DFT results

Calculations on ZrCp(NMe2)3 adsorbed on fluorinated rutile SnO2(110), with 4.7 terminal F and 4.7 bridging F per nm² (coverage 0.78 per nm², reacted: its Zr on 2 F, rearranged, and in the adsorbate 5 Zr-C bonds opened and 1 C-N bond formed) with rev-vdW-DF2//r²SCAN+rVV10 (remark: not checked against measurements; electrons probably enter the slab's conduction band, so it's sensitive to the cell and method; depends on the slab's thickness; other products may be lower) yield a reactive adsorption energy from the gas (negative if exothermic) of -3.72 eV.
With RPBE-D3//r²SCAN+rVV10, we obtain for NF3 on Si0.5Ge0.5(100) with Si–OH and Ge–H on every dimer, arranged on alternate sides of the row (coverage 0.82 per nm², reacted: split into NF2 (on Ge) and F (on Si), 1 F-N bond opened) (remark: not checked against measurements; one random arrangement of the alloy; other products may be lower) a reactive adsorption energy from the gas (negative if exothermic) of -3.11 eV.
With RPBE-D3//r²SCAN+rVV10, we obtain for SiH(NMe2)3 adsorbed on hydroxylated bixbyite In2O3(111), with 3.4 bridging OH per nm² (coverage 0.56 per nm², reacted: split into SiC4H12N2 (on O) and C2H7N (unbound), 1 Si-H and 1 Si-N bonds opened and 1 N-H bond formed) (remark: not checked against measurements; electrons probably enter the slab's conduction band, so it's sensitive to the cell and method; other products may be lower) a reactive adsorption energy from the gas (negative if exothermic) of -2.29 eV.
With RPBE-D3//r²SCAN+rVV10, we obtain for Hf(NMe2)4 adsorbed on hydroxylated monoclinic ZrO2(-111), with 2.3 terminal OH, 2.3 bridging OH and 2.3 H2O per nm² (coverage 0.75 per nm², reacted: HfC8H25N4 (with H from the surface, on O and Zr)) (remark: not checked against measurements; other products may be lower) a reactive adsorption energy from the gas (negative if exothermic) of -2.87 eV.
With r²SCAN+rVV10, we obtain for SiH3(NMe2) adsorbed on α-cristobalite SiO2(101) with 4.9 OCH3 per nm² (coverage 0.61 per nm², reacted: split into SiH3 (on O) and C3H9N (with CH3 from the surface, unbound), 1 Si-N bond opened) (remark: not checked against measurements; other products may be lower) a reactive adsorption energy from the gas (negative if exothermic) of -1.66 eV.
With rev-vdW-DF2, we obtain for perfluoro-1,3-butadiene on the bare Ta(110) surface (coverage 0.81 per nm², reacted: split into 4 × F (on Ta) and C4F2 (on Ta), 4 C-F bonds opened) (remark: the same calculation in r2SCAN+rVV10 missed its lab check; other products may be lower) a reactive adsorption energy from the gas (negative if exothermic) of -14.11 eV.
Calculations on SiHCl3(ads) on clean Pd(111) (coverage 0.95 per nm², reacted: split into SiCl3 (on Pd) and H (on Pd), 1 Si-H bond opened) with vdW-DF2 (remark: the same calculation in r2SCAN+rVV10 missed its lab check; other products may be lower) yield a reactive adsorption energy from the gas (negative if exothermic) of -1.11 eV.
Calculations on B2H6 adsorbed on bare Ti(0001) (coverage 0.84 per nm², reacted: split into BH2 (on Ti), BH3 (on Ti) and H (on Ti), 3 B-H bonds opened) with RPBE (remark: the same calculation in r2SCAN+rVV10 missed its lab check; the slab's magnetism is unchecked) yield a reactive adsorption energy from the gas (negative if exothermic) of -3.66 eV.
With HSE06-D3//r²SCAN+rVV10, we obtain for adsorbed NO on Si(110):H with every surface Si site bearing one H (coverage 0.80 per nm², reacted: its N on 2 Si, inserted into a surface bond, and in the surface 1 Si-Si bond opened) (remark: not checked against measurements; other products may be lower) a reactive adsorption energy from the gas (negative if exothermic) of -0.62 eV.
Calculations on NF3 adsorbed on hydroxylated wurtzite ZnO(0001) with 5.6 bridging OH per nm² (coverage 0.92 per nm², reacted: split into NO (with O from the surface, on O) and 3 × F (on Zn), 3 F-N bonds opened) with HSE06-D3//r²SCAN+rVV10 (remark: not checked against measurements; the slab has an unscreened polarization field; other products may be lower) yield a reactive adsorption energy from the gas (negative if exothermic) of -6.04 eV.
With r²SCAN+rVV10, we obtain for clean GaN(10-10) with adsorbed W(CO)6 (coverage 1.01 per nm², reacted: split into WC6O5 (on Ga and N) and O (on Ga), 1 C-O bond opened) (remark: not checked against measurements; other products may be lower) a reactive adsorption energy from the gas (negative if exothermic) of -4.16 eV.
Calculations on SiH2I2 adsorbed on bare GaAs(110) (coverage 0.74 per nm², reacted: split into SiH2I (on As) and I (on Ga), 1 I-Si bond opened) with rev-vdW-DF2//r²SCAN+rVV10 (remark: the same calculation in r2SCAN+rVV10 missed its lab check; other products may be lower) yield a reactive adsorption energy from the gas (negative if exothermic) of -1.49 eV.